Computed values

With r2SCAN meta-GGA, we obtain for GeSi₁₀C (No. 156) (-2% biaxial strain in the (0001) plane) an energy relative to the unstrained cell of 10.97 meV/atom and a mean in-plane stress, positive in tension of -4.823 GPa. Calculations on TaMoN2 (Cmc21) with MS0 yield an energy of formation of -0.7 eV/atom. Calculations on HfZrO4 (I-4m2) (at 5 GPa) with WC yield a computed smallest direct gap of 4.280 eV. Calculations on ordered Mg₀.₇₅Cd₀.₂₅O (No. 123) with DFT-LDA yield a computed smallest direct gap of 2.670 eV. With DFT (PBEsol), we obtain for TaNbIr₄Al₆ (No. 139) a bulk modulus of 207 GPa. With AM05, we obtain for TaVC₂ (No. 59) a computed band gap of 0.0 eV. With r2SCAN meta-GGA, we obtain for CaFe₂As₂ (No. 164) (remark: not the ground state) a computed band gap of 0.0 eV. With AM05+SOC, we obtain for RuAl₂ (No. 139) (+2.25% uniaxial strain along [001]) a lowest optical phonon at the zone centre (negative if imaginary) of 246.9 cm⁻¹. With HISS, we obtain for MoPt (No. 51) (+3.6% shear strain between [010] and [001]) a computed band gap of 0.0 eV. With SCAN0, we obtain for wurtzite ZnS (+2.25% uniaxial strain along [1-100], other dimensions held) a computed smallest direct gap of 4.294 eV. As measured, unstrained ZnS (2H, P63mc) has a band gap of 3.91 eV (2 K, gap at Gamma). Calculations on MoCd₄ (No. 229) (on the lattice of MoIn4) with DFT (PBEsol) yield a net moment of 0.4 μB/atom. Calculations on Pd₂In₃ (No. 164) (-0.8% biaxial strain in the (0001) plane) with DFT (PBEsol) yield a density of states within about 0.2 eV of the Fermi level of 0.288 states/eV per atom. With EAM (force field), we obtain for NiPd3Ag (C2/c) a bulk modulus of 168 GPa. With DFT (PBEsol), we obtain for HfVPt₂ (No. 74) (remark: doubtful: the cell and its end members may not have kept one structure) an energy of mixing from HfPt and VPt in the P4/nmm structure of 53.90 meV/atom. With vdW-DF3-opt2, we obtain for WC-type NbN (No. 187) a density of states within about 0.2 eV of the Fermi level of 0.120 states/eV per atom. Calculations on YZnSn₂ (No. 129) (-1% biaxial strain in the (001) plane) with DFT (PBEsol) yield a density of states within about 0.2 eV of the Fermi level of 0.407 states/eV per atom, an energy relative to the unstrained cell of 1.747 meV/atom and a mean in-plane stress, positive in tension of -1.331 GPa. With PET-MAD-S 1.6 (machine-learned potential), we obtain for Na₂GaF₅ (No. 123) a volume of 14 Å³/atom. Calculations on Pd2Cl5F3 (Cm) with DFT (PBEsol) (remark: doubtful: the gap is so narrow that the bands may be crossed or inverted) yield a computed smallest direct gap of 0.135 eV. Calculations on Mg₂Zn₃S₄Te (No. 160) with GW (G₀W₀@r²SCAN) yield a computed band gap of 1.7 eV. With r2SCAN meta-GGA, we obtain for MnFeAl₃ (No. 63) (remark: doubtful) an energy of formation of -0.2 eV/atom. With r2SCAN meta-GGA, we obtain for BaPbMgO₂Br₂ (No. 8) a hole mass (harmonic mean over directions) of 1.968 m_e. Calculations on CuInSSe (No. 24) (-2.25% uniaxial strain along [001]) with DFT-LDA yield a volume of 22 Å³/atom. With r2SCAN meta-GGA, we obtain for Cu2In2SO3 (Cm) (remark: without LO-TO splitting) a top optical phonon of 597 cm-1. With r2SCAN meta-GGA, we obtain for LiSrAs (No. 129) (remark: doubtful) a hole mass (harmonic mean over directions) of 0.338 m_e.